W2TiMoSe8 [Pmm2, no. 25], neutral interstitial selenium, 24-atom host supercell; vdW-DF-cx (remark: doubtful: the cells may differ in a second way, such as a distortion that only some of them made, so their differences needn't come from the stated change); electronic density of states near the Fermi level (within about 0.4 eV): 0.351 states/eV per atom
L12 Ag3In, copper incorporated on the indium sublattice, site fraction 1/8; DFT (LDA) (remark: doubtful: it includes the strain energy of another functional's geometry); substitutional energy: 0.50 eV
HfTiAsP [P-6m2]; PET-OMat-S (machine-learned potential); elastic stiffness c44: 123.0 GPa; isotropic Poisson ratio (VRH): 0.233
BaNd2CoO5 [Immm, no. 71], (100)-oriented surface, film 3.7 angstroms in thickness; PBEsol+U (remark: doubtful: it includes the strain energy of another functional's geometry); specific surface energy: 0.95 J/m^2
Ti4GaGe7 [C2], neutral Ga-on-Ge antisite (site 5 of 5), 48-atom cell; DFT-r2SCAN; electronic density of states near the Fermi level (within about 0.4 eV): 0.288 states/eV per atom
Cs2PbF2Cl2 [I4/mmm, no. 139], (100)-oriented surface, film 4.9 angstroms in thickness; DFT (LDA); electron affinity: 1.61 eV
Rb2AuCuTe2, (100)-oriented film, approximately 8 Å thick, indexed in the unit cell of the ordered structure; DFT-r2SCAN; freestanding-film absorptance A(193 nm): 7.966 %
Ga2Ti2O7 [P21/c], Cd substituting for Ga, 1 in 8; DFT-HSE06; computed widest DOS gap near the Fermi level E_F: 2.592 eV; computed electronic gap between occupied and empty levels: 2.225 eV; total spin magnetic moment of the cell: 1 μB; maximum site-projected spin moment: 0.752 μB
SrSn2Se3, (010)-oriented film, approximately 11 Å thick, indexed in the ordered unit cell, with Te on the outermost Se sites; DFT-HSE06; electron affinity: 3.67 eV
MnFe2Ni2 [R-3m], (0001) surface, 8.0 Å film; r2SCAN+rVV10; work function: 4.58 eV
KAlSe2 [C2/c, no. 15]; PET-OMat-S+D3(BJ) (machine-learned potential); V/N: 28.7 A^3/atom
L10 NiFe [P4/mmm, no. 123], gallium incorporated on the iron sublattice, site fraction 1/16; SevenNet-l3i5 (machine-learned potential); substitutional energy: -0.47 eV
Zr4N [Pm-3m, no. 221], carbon incorporated on the nitrogen sublattice, site fraction 1/8; DFT-HSE06; substitutional energy: 2.15 eV
La2Pd6P [R-3m, no. 166]; r2SCAN+SOC; computed E_g: 0.00 eV
GeS2O8 [C2/m, no. 12], fluorine incorporated on the oxygen sublattice (site 2 of 3), site fraction 1/24; HSE06+D3(BJ) (remark: doubtful: it relaxed to a cell whose proportions differ from the given one's by over 8%); substitutional energy: 0.75 eV
ScPt2Zn [I-4m2, no. 119], (100)-oriented surface, film 7.6 angstroms in thickness; r2SCAN+rVV10 (remark: doubtful: it includes the strain energy of another functional's geometry); specific surface energy: 2.08 J/m^2